formula, space group, system, theory, remark, specific surface energy [J/m^2]
tetragonal ZnLaCa, "I4mm, #107", "(100) facet, 7.2 Å thin film", r²SCAN+SOC, doubtful: it includes the strain energy of another functional's geometry, 0.9